Σ73 (830)[001] symmetric tilt grain boundary in fcc Ir by PBEsol + Landauer transport (remark: the same calculation in r2SCAN missed its lab check) -> resistance–area product (RA) 0.742 fΩ m², mean electron reflectivity 60.4 %, G/A (Landauer) 0.8140 ×10¹⁵ S/m²
amorphous In2O3, In atom (with a share of the trapped electrons; neighbours O at 2.11, 2.24, 2.24 and 2.27 Å; nearest metal In at 2.87 Å; 3.12 Å from the defect) at interstitial H (charge -1; as a hydroxyl; nearest metals In at 2.6 Å, In at 2.7 Å, In at 3.0 Å, In at 3.1 Å and In at 3.2 Å) by r2SCAN ΔSCF (remark: not checked against measurements; a learned potential made the glass; it may ionize in a larger cell; metals trap two of the electrons, and in HSE06 such forms are almost never as stable as charge +1; includes a lasting rearrangement of the glass; without the cell's charged background, about 0.2 eV higher per unit of positive charge) -> ΔEB(In 3d) with respect to the pristine-film In average -0.24 eV
[GaCl3(H2O)](aq), singlet, tetrahedral structure by ωB97M-V/SMD//B3LYP-D4 with no outer waters -> Ga–Cl Wiberg bond index (min) 0.85, WBI_max(Ga–Cl) 0.86, Ga–OH₂ bond order (Wiberg) 0.39
bare (100)-oriented silicon surface with asymmetric dimers in a primitive (2×2) pattern, N atom (bonded to H, N and C) of intact adsorbed benzotriazole, 0.85 nm⁻² coverage by r2SCAN ΔSCF on r2SCAN+rVV10 geometries (remark: not checked against measurements) -> initial-state part of the N 1s shift (relative to N bonded to H, C and N in gaseous benzotriazole) 2.22 eV
polar Pca2₁ phase of ZrO2 with 12.5 cat.% Al and 12.5 cat.% Nb, zero stress, one Zr24Al4Nb4O64 special quasirandom structure (SQS) by r2SCAN+rVV10 -> volume per cation site 33.29 Å³, mean polar off-site displacement of the anion sublattice from fluorite 0.207 Å
non-crystalline In–Ga–Zn oxide with [In]:[Ga]:[Zn] = 10:1:1, O atom (neighbours Ga at 1.91 Å (which has 4 O), In at 2.12 Å (5 O), In at 2.19 Å (5 O); H at 2.20 Å; 2.2 Å from the defect) at interstitial H (charge 0; as H on metal; nearest metals Zn at 1.7 Å, In at 2.2 Å, In at 2.8 Å, In at 3.0 Å and Ga at 3.2 Å) by LAK on r2SCAN geometries (remark: a learned potential made the glass; the structure isn't a minimum in HSE06; this form is never the stable one in HSE06) -> contact hyperfine parameter for O-17 -59.0 MHz, smallest-magnitude principal value of the ¹⁷O hyperfine tensor -33.0 MHz, oxygen-17 principal hyperfine parameter A of intermediate magnitude -34.0 MHz, principal value of A(¹⁷O) with the largest magnitude -109 MHz
amorphous SiO2 with 4.1 OH/nm², reaction [C2H3O2]* + Ru(cymene)(chd) → [C2H3O2]Ru(cymene)* + chd (Ru(cymene)(chd) = (1,3-cyclohexadiene)(p-cymene)ruthenium) at a full inhibitor layer of acetic acid (bound by AcOH + OH* → C2H3O2* + H2O; 3.4 per nm²), less one molecule per cell,, A = 1.45 nm² per cell by ωB97M-V//r2SCAN+rVV10 (remark: not checked against measurements; from a constrained structure, not a true saddle; one patch of a glass that a learned potential made; the slab has a lower form; the true top may be higher) -> saddle-point energy relative to the isolated reactants 2.47 eV, Ea from the adsorbed state 3.50 eV
the gas-phase reaction HN(CH3)2 + Si(OH)3(Si(OH)3) → SiH(OH)3 + Si(OH)3(N(CH3)2), second reactant: a molecular model of an oxygen vacancy, which is an Si-Si bond; surface modeled: silica by transition-state theory with Eckart tunneling on PBE0-D3(BJ)//ωB97X-D3(BJ) (remark: not checked against measurements) -> log₁₀[k∞(100 °C)/(cm³ molec⁻¹ s⁻¹)] -24.1, log₁₀[k∞(200 °C)/(cm³ molec⁻¹ s⁻¹)] -22.4, log₁₀[k∞(300 °C)/(cm³ molec⁻¹ s⁻¹)] -21.2, log₁₀[k∞(400 °C)/(cm³ molec⁻¹ s⁻¹)] -20.4
aqueous reaction with reactants SiH(NH2)2(NHSiH3) and H2O and products SiH3(NH2) and SiH(OH)(NH2)2, 1 M undissociated species in pure water, implicit solvent only by ωB97M-V/C-PCM//B3LYP-D4 (remark: checked against only a few measurements) -> ΔG of reaction (25 °C) -44.4 kJ/mol
loss of one F atom from adsorbed SiHF to the Co/Si-terminated CoSi(100) surface, leaving SiH* and F* by RPBE//rev-vdW-DF2 -> activation barrier relative to the adsorbed reactant 0.62 eV
amorphous Ga2O3, O atom (bonded to 3 Ga; 2.46 Å from the defect) at an O vacancy holding two H (charge 0; as two H on metals; the missing O was bonded to 3 Ga; nearest metals Ga at 1.7 Å, Ga at 1.9 Å, Ga at 2.1 Å, Ga at 2.9 Å and Ga at 3.2 Å) by r²SCAN (remark: such values missed their lab check; a learned potential made the glass) -> C_Q(¹⁷O) 3.45 MHz, EFG asymmetry parameter η 0.72
interstitial H in amorphous Ga-Zn oxide (Ga:Zn = 1:2), 156-atom sample no. 7, Fermi level at the conduction band minimum, against ½H2 by HSE (remark: a learned potential made the glass; not checked against measurements) -> lowest defect formation energy over all sites, charge state +1 -0.93 eV, formation energy at the energetically preferred site for net charge -1, taking only the hydride form for the -1 state 0.07 eV
a stack of α-In2Se3-type In2S3 (fourfold side up), α-In2Se3-type In2S3 (fourfold side down) and α-In2Se3-type In2S3 (fourfold side down) (bottom to top) in AcBbA BaAcB AbBcA stacking, sites lettered from the bottom, anions in capitals by rev-vdW-DF2 (remark: not checked against measurements; rough, as the gap is nearly or fully closed) -> ΔV (electrostatic potential averaged over atomic sites, layer 2 − layer 1, counted from the bottom) 125.9 mV, ΔV (electrostatic potential averaged over atomic sites, layer 3 − layer 2, counted from the bottom) -1149.6 mV
SiHOCH3* dissociation to CH3O* + SiH* on TaSi2(10-12)-Si by r2SCAN+rVV10//rev-vdW-DF2 (remark: not checked against measurements; the surface itself rearranges) -> reaction energy with each species adsorbed separately -0.42 eV
TiCl4 adsorbed on bare GaP(110), coverage 0.80 per nm², intact by HSE06-D3//r2SCAN+rVV10 (remark: the same calculation in r2SCAN+rVV10 missed its lab check) -> adsorption energy (negative if bound) -1.42 eV
adsorbate-free Co(0001), C atom (bonded to 2 H, O and C) of intact adsorbed EtOH, 1.19 nm⁻² coverage by RPBE ΔSCF on r2SCAN+rVV10 geometries (remark: not checked against measurements) -> core-level C 1s binding-energy shift (relative to C bonded to 2 H, O and C in gaseous EtOH, after adding the adsorbate-free surface's work function) -0.98 eV
CH3C(CH2)CH2* → TMM* + H* on the Cu(111) surface, tmm: trimethylenemethane by r2SCAN+rVV10//rev-vdW-DF2 (remark: the same calculation in rev-vdW-DF2 missed its lab check) -> activation barrier relative to the adsorbed reactant 0.98 eV
wurtzite gallium(III) nitride [P63mc, #186], N self-interstitial, M_tot = 1 μ_B at q = +2, M_tot = 2 μ_B at q = +1 by HISS (remark: such barriers missed their lab check, and real ones can be far lower) -> Eb (Marcus), electron capture, q = +2 1.17 eV, classical hole trapping barrier from configuration-coordinate potential energy curves, defect charge +1 before capture 0.07 eV, non-radiative hole-capture barrier by Marcus theory, starting from charge state +1 0.08 eV
amorphous InGaZnO4, Ga atom (bonded to 4 O; 3.49 Å from the defect) at an O vacancy holding one H (charge -1; as H on metal; the missing O was bonded to 1 Ga and 2 Zn; nearest metals Ga at 1.8 Å, Zn at 2.1 Å, In at 2.5 Å, Zn at 3.0 Å and Zn at 3.4 Å) by r²SCAN (remark: not checked against measurements; a learned potential made the glass; metals trap two of the electrons, and in HSE06 such forms are almost never as stable as charge +1; includes a lasting rearrangement of the glass; without the cell's charged background, about 0.2 eV higher per unit of positive charge; with the core hole its sign may differ) -> initial-state chemical shift of the Ga 1s binding energy from its mean in the defect-free film 0.20 eV, initial-state Ga 1s core-level binding energy shift relative to the same atom in the defect-free structure -0.05 eV
gaseous PtH(acac)2Cl, acac: acetylacetonate by ωB97X-D3(BJ) (remark: a species has a lower, rearranged form) -> μ 5.66 D
rhombohedral barium titanium oxide, Al-for-Ba substitution, using elemental reference phases for the atomic chemical potentials by r2SCAN with HSE06 band edges (remark: not checked against measurements) -> formation energy with the Fermi level at midgap 2.06 eV, q minimizing the formation energy E_f(q) at EF = Eg/2 above the VBM 1 e
(Ca, Zr)-codoped w-AlN with Ca on 8.33% and Zr on 8.33% of cation sites, (0001) thin film under +2% biaxial strain, one quasirandom Al40Ca4Zr4N48 supercell by r2SCAN+rVV10 -> mass density 3.427 g/cm³, effective polar-mode frequency perpendicular to the c-axis 584 1/cm, effective polar phonon frequency along the c axis 509 1/cm
SrNiSi3 [I4mm, #107], relaxed using the r2SCAN functional by LAK + Boltzmann transport with a constant mean free path (remark: the same calculation in r2SCAN missed its lab check) -> apparent carrier conc. n_Hall at 295 K (from magnitude of avg. RH) 6.23 ×10²² cm⁻³, Hall mobility at 295 K normalized to a 1 nm mean free path 0.642 cm²/(V s)
gas-phase ion-pair formation e⁻ + AlCl2(NEt2) → AlCl(NEt2)⁺ + Cl⁻ + e⁻ by ωB97M-V//ωB97X-D3(BJ) (remark: not checked against measurements) -> thermodynamic threshold (T = 0 K) 7.92 eV
gas-phase dissociation Htriaz⁻ → (CH3)2CHNNNH + iPr⁻, parent molecule: 1,3-diisopropyltriazene by ωB97M-V//ωB97X-D3(BJ) (remark: not checked against measurements; more diffuse functions might bind the anion more; the ion is at best metastable) -> dissociation energy D_0 2.96 eV
tetragonal P4mm PbTiO3(001) ferroelectric capacitor with Pt(001) electrodes under short-circuit boundary conditions, 25 cation planes thick, ending in PbO, fcc Pt strained to fit the film, abrupt single-domain model, planes counted from the interface that the polarization points away from by r2SCAN+rVV10 (remark: not checked against measurements) -> cation–anion polar displacement along the film normal in cation plane 7 0.46 Å, cation–anion polar displacement along the film normal in cation plane 8 0.33 Å, cation–anion polar displacement along the film normal in cation plane 9 0.46 Å, cation–anion polar displacement along the film normal in cation plane 10 0.33 Å, cation–anion polar displacement along the film normal in cation plane 11 0.46 Å, cation–anion polar displacement along the film normal in cation plane 12 0.33 Å
gaseous MoClI, name: chloroiodomolybdenum by PBE0-D3(BJ)//ωB97X-D3(BJ) (remark: not checked against measurements) -> IE_v 8.44 eV, adiabatic IE 8.36 eV, adiabatic electron affinity (EA_a) 2.62 eV
the reaction SiIN(C(CH3)(NCH(CH3)2))(CH(CH3)2)* → SiN(C(CH3)(NCH(CH3)2))(CH(CH3)2)* + I* on Si-terminated CoSi2(111) by optB88-vdW//rev-vdW-DF2 (remark: the same calculation in rev-vdW-DF2 missed its lab check) -> activation barrier relative to the adsorbed reactant 0.75 eV
Pd adatom on a freestanding 2H-MoS2 monolayer by r2SCAN+rVV10 -> stable defect charge q (EF = midgap) 0.00 e
non-crystalline In–Ga–Zn oxide with [In]:[Ga]:[Zn] = 3:2:1, Ga atom (bonded to 4 O; 3.95 Å from the defect) at an O vacancy holding two H (charge 0; as two H on metals; the missing O was bonded to 2 In, 1 Ga and 1 Zn; nearest metals Zn at 1.9 Å, Ga at 2.1 Å, In at 2.5 Å, In at 3.1 Å and In at 3.6 Å) by HSE06 on r2SCAN geometries (remark: such values missed their lab check; a learned potential made the glass; the sign means little, as η is near 1) -> ⁷¹Ga quadrupolar coupling constant C_Q 8.8 MHz
amorphous In-Ga-Zn oxide (In:Ga:Zn = 3:1:2), Zn atom (neighbours O at 1.92, 1.98, 2.01 and 2.03 Å; nearest metal Ga at 3.00 Å; 2.03 Å from the defect) at an O vacancy (charge +2; the missing O was bonded to 2 In and 1 Zn; nearest metals Zn at 2.0 Å, In at 2.3 Å, In at 2.6 Å, Ga at 3.2 Å and Zn at 3.3 Å) by LAK ΔSCF on r2SCAN geometries (remark: not checked against measurements; a learned potential made the glass; without the cell's charged background, about 0.2 eV higher per unit of positive charge) -> ΔEB(Zn 2p) with respect to the pristine-film Zn average 0.54 eV
Mo/o-Hf0.5Zr0.5O2/Mo stack in short circuit ((001)-oriented Pca2_1 film, (110)-oriented metal), 8 cation planes thick, ordered alloy, bcc Mo strained to fit the film, abrupt single-domain model, polarization counted from cubic fluorite, with 1/2 O removed and 1/2 F added for each outermost cation at its top interface, polarized away from the top interface by LDA on r2SCAN+rVV10 geometries (remark: not checked against measurements) -> E⊥ in the film (normal to the film plane, negative if opposing P) -0.6 MV/cm